DFT results

1. Ti2Ni2IrPtAl2 in P-4m2: DFT-r2SCAN atomic volume 13.7 Å³ per atom
2. orthorhombic potassium uranium titanium telluride (KUTiTe5) in Pmma: r²SCAN+rVV10 occupied Ti 3d band center relative to the Fermi level -2.26 eV, Te 5s orbital occupancy per atom 1.8, occupied Te 5s band center relative to the Fermi level -11.04 eV, Te 5p orbital occupancy per atom 4.4, occupied Te 5p band center relative to the Fermi level -2.61 eV
3. trigonal barium zirconium tungsten oxide (BaZrWO6) in P-31c: DFT-r2SCAN avg. Bader vol. (Ba) 26.0 Å^3, avg. Bader vol. (Zr) 10.2 Å^3, avg. Bader vol. (W) 8.7 Å^3, avg. Bader vol. (O) 16.4 Å^3
4. monoclinic C7H7NO in P21/c: r²SCAN+rVV10 shifted to the HSE06 gap absorption threshold for vertical transitions at α = 1 μm⁻¹ 4.03 eV, calculated absorption threshold measured from the band-gap energy 0.17 eV, absorption threshold for vertical transitions at α = 10 μm⁻¹ 4.52 eV, direct absorption coefficient at 589 nm 0.00 per μm, ideal PCE at 0.5 μm absorber thickness (direct transitions only) 0.0 %